{"compound": "ordered Ga0.875Al0.125As", "space_group": "F-43m, No. 216", "system": "Nb_Ga center, chemically ordered alloy, 4a site, 4 As neighbors, mean bond length 2.46 Å", "method": "DD-RSH-CAM", "r_min(Nb–As), charge state q = +1 [angstrom]": 2.50, "off-center distance of the Nb dopant, charge state +1 [angstrom]": 0.09, "r_min(Nb–As), charge state q = 0 [angstrom]": 2.51, "off-center distance of the Nb dopant, charge state 0 [angstrom]": 0.04}